When the random-alloy phase of YxBi1−xF3 (x = 0.25) (Pnma, orthorhombic) is calculated with r2SCAN, the mean nearest-neighbour Y–F distance is 2.34 angstrom and the mean nearest-neighbour Bi–F distance is 2.41 angstrom.
We ran r2SCAN with HSE06 band edges on N_{i} in Mg4TiN4 (P-1, triclinic) (remark: further charges may be stable) and found that its zero-phonon line for electron capture in charge state +1 is 1.67 eV, its d_FC (electron capture, initial charge state +1) is 0.81 eV, its E_em (radiative e⁻ capture, initial charge +1) is 0.86 eV and its PL FWHM (300 K, electron capture, initial charge +1) is 0.69 eV.